At the r2SCAN meta-GGA level, La<sub>5</sub>Mg<sub>4</sub>Cu (P4/mmm, no. 123) shows a plasma energy of 3.04 eV, a r.m.s. Fermi speed of 3.46 ×10⁵ m/s, a ρ<sub>0</sub> × λ of 22.0 ×10⁻¹⁶ Ω m², a ħω_p,min of 2.89 eV, a ħω_p (max) of 3.32 eV and a ρλ along the most favorable axis of 20.8 ×10⁻¹⁶ Ω m².

According to r2SCAN meta-GGA, Ru<sub>2</sub>ZrAl (P4/mmm, no. 123) has a plasma energy of 5.11 eV, a r.m.s. Fermi speed of 5.79 ×10⁵ m/s, a ρ<sub>0</sub> × λ of 11.6 ×10⁻¹⁶ Ω m², a ħω_p,min of 5.03 eV, a ħω_p (max) of 5.15 eV and a ρλ along the most favorable axis of 9.99 ×10⁻¹⁶ Ω m².

At the r2SCAN+rVV10 level, BaAl (P6<sub>3</sub>/mmc, no. 194) shows a plasma energy of 1.41 eV, a r.m.s. Fermi speed of 3.45 ×10⁵ m/s, a ρ<sub>0</sub> × λ of 91.1 ×10⁻¹⁶ Ω m², a ħω_p,min of 1.40 eV, a ħω_p (max) of 1.42 eV and a ρλ along the most favorable axis of 84.6 ×10⁻¹⁶ Ω m².

At the r2SCAN meta-GGA level, ordered Hf<sub>0.5</sub>Zr<sub>0.5</sub>GeSb (P4mm, no. 99) shows a plasma energy of 4.54 eV, a r.m.s. Fermi speed of 7.30 ×10⁵ m/s, a ρ<sub>0</sub> × λ of 18.4 ×10⁻¹⁶ Ω m², a ħω_p,min of 2.48 eV, a ħω_p (max) of 5.28 eV and a ρλ along the most favorable axis of 13.8 ×10⁻¹⁶ Ω m².